First-principles data

Mo3CrRh11Pt in Amm2 / r2SCAN / largest local moment: 2.80 μ_B / J<sub>s</sub>: 0.00 T / abs((N_↑ − N_↓)/(N_↑ + N_↓)) at E<sub>F</sub>: 0.00 % / energy of the lowest non-ferromagnetic order relative to the ferromagnetic state: -13 meV per magnetic atom
monoclinic W<sub>2</sub>O<sub>5</sub>I<sub>2</sub> in C2/c, #15 / r2SCAN+D4 / crystal density: 6.43 g/cm^3 / signed distance to the hull of all other phases (positive above): 16 meV/atom
orthorhombic Ca<sub>2</sub>PbTe<sub>3</sub> in Immm, #71 / r2SCAN+rVV10 / total magnetic moment per atom: 0.0 Bohr magnetons per atom
CaZr5C3 in P3m1 / r2SCAN / volume per atom: 18 Å³ per atom
tetragonal FeNi<sub>2</sub>Au in P4/mmm, #123 / r2SCAN / enthalpy of formation: 0.0 eV/atom
monoclinic Mg<sub>3</sub>Sb<sub>4</sub>S<sub>9</sub> in C2/m, #12 / HSE06 / calculated E<sub>g</sub>^dir: 1.42 eV
NbNi in Pmc21, no spin / r2SCAN / enthalpy of formation: -0.2 eV/atom; vs experiment: NbNi (phase not stated): formation enthalpy -45.2 kJ/mol
trigonal Ti<sub>3</sub>NbMn<sub>6</sub>Al<sub>2</sub>(01-13) surface in P3m1, #156 / r2SCAN / E<sub>surf</sub>: 2.1 J m-2
cubic Hf<sub>25</sub>Zr<sub>6</sub>FeC<sub>32</sub> in Pm-3m, #221 / PBEsol / volume per atom: 12 Å³ per atom
monoclinic Zr<sub>4</sub>TaNbN<sub>6</sub> in Pm, #6 / r2SCAN / G-modulus: 179 GPa / Young's modulus of elasticity: 444 GPa
tetragonal MnTi<sub>3</sub>N<sub>3</sub> in P4/nmm, #129, double counting: fixed, bands: pbesol, kelvin: 600 / PBEsol+DMFT at 600 K with a fixed double counting / minimum of the magnetic-ion character at the VBM and at the CBM (DMFT, 0 if gapless or if the gap is set by a wide band): 0.00 %
KRuO3 in R-3 / HSE06 / total magnetic moment per atom: 0.0 Bohr magnetons per atom